Calculated properties

Compound; Symmetry; System; Method; Remark; Result
Ta adatom on free-standing 1L 1H-MoTe2 with one top-face Te atom exchanged for O; -; -; r2SCAN+rVV10; "this method missed its lab check; the top is a crossing of two electronic states; the path crosses beside the opening"; "transition-state energy for penetration relative to the free atom -2.20 eV; energy relative to bulk Ta at the transition state for passing through 6.10 eV; transition-state energy for passing through the sheet, relative to an adatom on the pristine sheet 0.24 eV"
a-Ga-Zn-O (cation ratio Ga:Zn = 1:1); -; "Zn atom (bonded to 4 O; 2.80 Å from the defect) at interstitial H (charge +1; as a hydroxyl; nearest metals Zn at 2.5 Å, Ga at 2.5 Å, Ga at 2.5 Å, Ga at 2.6 Å and Zn at 2.8 Å)"; HSE06 on r2SCAN geometries; "such values missed their lab check; a learned potential made the glass; includes a lasting rearrangement of the glass"; C_Q (e²qQ/h) of ⁶⁷Zn -12.5 MHz
aluminum antimonide; F-43m; aluminum recoil atom, 9.95 eV transferred to an atom coordinated to 4 Sb, single event, 144 atoms per cell, 0 K, initial momentum along [0.27 -0.77 1], 48° off the direction to a bonded atom, Al lying 4.2 Å downrange at a lateral offset of 1.1 Å; r2SCAN molecular dynamics; -; "PKA displacement at t = 3.98 fs 0.33 Å; PKA displacement at t = 5.34 fs 0.45 Å; PKA displacement at t = 8.13 fs 0.67 Å; PKA displacement at t = 11.05 fs 0.89 Å; PKA displacement at t = 17.32 fs 1.33 Å; PKA displacement at t = 23.91 fs 1.76 Å"
layered hexagonal GaN (flatness imposed) with an As content of 4.17% on the anion sublattice; -; Ga48N46As2 supercell, cell shape and volume relaxed to zero stress; r2SCAN+rVV10; -; "volume/cation 23.19 Å^3; c/a ratio 1.460"
EtOH adsorbed on bare tetragonal W2N(001), of the β-Mo2N type; -; molecular adsorption, coverage 0.68 nm⁻²; rev-vdW-DF2; the surface is metastable, as it has a lower form; shortest bond length between an O atom of the adsorbate and an W atom of the surface 2.20 Å
bare Ir(111) surface; -; band of the symmetric Ir-O stretch of OH bonded to two Ir (one mode per cell) at the reacting site before the step OH* → O* + H* (earlier: OH is adsorbed alone), 1.0 nm² supercell; rev-vdW-DF2; such values missed their lab check in r2SCAN+rVV10; harmonic vibrational frequency 418 cm⁻¹
zinc-blende gallium(III) arsenide; F-43m; phosphorus at an interstitial site, -1 charge state, excluding phonon scattering by free carriers; r2SCAN + T-matrix and Boltzmann transport; "this method missed its lab check on dopants that give free carriers; the defect's scattering is probably a little low"; "concentration of defects at which the phonon thermal conductivity at 300 K falls by 10% 4.2e+18 cm^-3; concentration of defects at which the phonon thermal conductivity at 300 K falls by 50% 6.9e+19 cm^-3"
gaseous ScCp2(SiH3); -; name: bis(cyclopentadienyl)(silyl)scandium; binary-encounter-Bethe (BEB) theory on Hartree-Fock orbitals with an ωB97M-V threshold; not checked against measurements; "σ_ion (total, electron impact, 8 eV) 0.0921 Å²; σ_ion (total, electron impact, 10 eV) 1.10 Å²; σ_ion (total, electron impact, 12 eV) 3.07 Å²; σ_ion (total, electron impact, 15 eV) 6.33 Å²; σ_ion (total, electron impact, 20 eV) 12.5 Å²; σ_ion (total, electron impact, 30 eV) 21.4 Å²"
amorphous Ga-Zn oxide (Ga:Zn = 1:5); -; "Zn atom (neighbours O at 1.90, 1.95 and 2.09 Å; H at 1.64 Å; nearest metal Zn at 2.92 Å; 1.64 Å from the defect) at an O vacancy holding one H (charge +1; as H on metal; the missing O was bonded to 5 Zn; nearest metals Zn at 1.9 Å, Zn at 2.3 Å, Zn at 2.3 Å, Zn at 2.4 Å and Zn at 2.7 Å)"; HSE06 ΔSCF on r2SCAN geometries; "not checked against measurements; a learned potential made the glass; without the cell's charged background, about 0.2 eV higher per unit of positive charge"; ΔE_B(Zn 2p) with respect to the pristine-film Zn average 0.17 eV
hexagonal 2H-WSe2 (P63/mmc) with Se sites 2.08% occupied by Br (6.7×10²⁰ dopants/cm³); -; layered bulk, neutral dopants in a periodic supercell, undoped r2SCAN+rVV10 lattice parameters, without SOC; r2SCAN on r2SCAN+rVV10 geometries; the same calculation in HSE06 missed its lab check; computed band-gap change ΔE_g for jellium electron doping of the pure host to the same carrier concentration -0.003 eV
tetragonal rutile stannic oxide; -; substitutional manganese impurity at the tin site, charge state 0, 3 unpaired spins, defect concentration 1e20 cm⁻³, isotropic average; HSE06 (partly with r2SCAN force constants) + T-matrix and Boltzmann transport; "the same calculation in r2SCAN missed its lab check; leaves out scattering by the defect's spin or reorientation"; "κ_L at 200 K 65.7 W/m-K; κ_L at 400 K 30.3 W/m-K; κ_L at 600 K 19.6 W/m-K"
pristine Pt(111); -; ordered monolayer of the amine C6H7N (R-NH2 → RNH2*, R = phenyl), molecular coverage 5 nm⁻², 2 per periodic cell; r2SCAN+rVV10 on rev-vdW-DF2 geometries; "not checked against measurements; not every molecule is bonded to the surface"; grafting energy per molecule from the vapour onto the ungrafted surface (favourable when negative) -1.20 eV
amorphous multicomponent oxide with In, Ga and Zn cations in a mole ratio of 3:1:2; -; "O atom (bonded to 2 In, 1 Ga and 1 Zn; 2.51 Å from the defect) at an O vacancy holding two H (charge 0; as two H on metals; the missing O was bonded to 2 In, 1 Ga and 1 Zn; nearest metals In at 2.0 Å, In at 2.2 Å, Ga at 2.3 Å, Zn at 2.8 Å and Ga at 3.3 Å)"; r2SCAN; "not checked against measurements; a learned potential made the glass; includes a lasting rearrangement of the glass; with the core hole its sign may differ"; "O 1s BE shift (initial state only) vs. mean O BE of the defect-free film 0.59 eV; change in the atom's initial-state O 1s binding energy on introducing the defect 0.25 eV"
amorphous multicomponent oxide with In, Ga and Zn cations in a mole ratio of 2:1:3; -; "O atom (bonded to 2 In and 2 Zn; 3.78 Å from the defect) at an O vacancy holding one H (charge +1; as H on metal; the missing O was bonded to 2 In and 2 Zn; nearest metals Zn at 1.8 Å, In at 2.0 Å, In at 2.5 Å, Zn at 2.7 Å and In at 3.5 Å)"; LAK on r2SCAN geometries; "such values missed their lab check; a learned potential made the glass"; ¹⁷O QCC (C_Q) 2.40 MHz
(101) face of alpha-cristobalite SiO2 carrying 4.9 hydroxyls per square nanometre as single silanols; -; "C atom (in C8H17FeN2; bonded to H, N and 2 C; one of 2 alike) of the adsorbed product of the step O-H* + Fe(iPr-amd)2 → O-Fe(iPr-amd)* + HiPr-amd (iPr-amd = N,N'-diisopropylacetamidinato), adsorbed at an areal density of 0.61/nm²"; HSE06 ΔSCF on r2SCAN+rVV10 geometries; "its lab check passed, but had no case like this; the product may have lower forms; less sure, as electrons probably drifted into a level that the hole pulls down"; C 1s core-level binding energy (CLBE, from the surface's pre-adsorption vacuum level, aligned to one measured peak) 290.95 eV
elementary step SiH2CH2CHCH2* → CH2CHCH2* + SiH2* over (Ni,Si)-terminated NiSi(010) indexed with b < a < c; -; -; r2SCAN+rVV10//rev-vdW-DF2; the same calculation in rev-vdW-DF2 missed its lab check; activation energy (E_a) relative to the adsorbed reactant state 1.00 eV